First-principles data

At the PBE0 level, neutral interstitial As in Ga2AlAs3 in P3m1 (24-atom cell) shows a calculated maximum bandgap in the neighbourhood of the Fermi energy of 1.282 eV, a calculated HOMO-LUMO gap of 1.282 eV and a maximum local spin moment of 0.319 μB.

According to PBEsol, a (001) thin film of Au3Ag2 (about 7 Å thick ({110} on the underlying cubic axes), with Cd for the outermost Ag) (remark: doubtful) has a work function Φ of 4.08 eV.